DFT results

| crystal | symmetry | functional | result |
|---|---|---|---|
| Fr2TaPo3O12 | R-3m, no. 166 | r²SCAN | Im ε_inter at ħω = 3 eV 3.3; Im ε_inter at ħω = 5 eV 1.3 |
| Ti2Pd9Pt | P4/mmm, no. 123 | r²SCAN | Im ε_inter at ħω = 0.5 eV 52; Im ε_inter at ħω = 0.75 eV 37; Im ε_inter at ħω = 1 eV 48; Im ε_inter at ħω = 1.25 eV 58; Im ε_inter at ħω = 1.5 eV 53; Im ε_inter at ħω = 2 eV 36 |